Simulation summary

BiFe2O6Ti (R3) / SevenNet-l3i5 (machine-learned potential) / lowest Γ-point phonon frequency excluding acoustic modes (imaginary reported as negative): 97.55 cm⁻¹
BaCaO6Zr2 (Pm) / LDA / unit-cell edge length a: 4.186 Å / lattice constant b: 5.806 Å / lattice constant c: 5.806 Å / volumetric mass density: 5.364 g/cm^3 / nearest-neighbor distance averaged over all atoms: 2.143 Å / β angle of the conventional unit cell: 90.10 °
epsilon-titanium hydride, +1.6% biaxial strain in (001), no Poisson relaxation / PBEsol / lowest Γ-point phonon frequency excluding acoustic modes (imaginary reported as negative): 1090 cm⁻¹
Cd6SSe2Te3 (P3m1) / PET-OMat-S (machine-learned potential) (remark: without LO-TO splitting) / highest-frequency Γ mode without LO–TO splitting: 254 cm⁻¹